First-principles data

AlAs, C-on-Al substitution (C_Al), charge +1, defect conc. 1E20 cm-3, w/o free-carrier scattering | PBEsol (partly with r2SCAN force constants) + T-matrix and Boltzmann transport (remark: the same calculation in r2SCAN missed its lab check on dopants that give free carriers; the defect's scattering is probably a little low) | κph at T = 200 K 57.9 W/m-K | κph at T = 400 K 30.1 W/m-K | κph at T = 600 K 20.4 W/m-K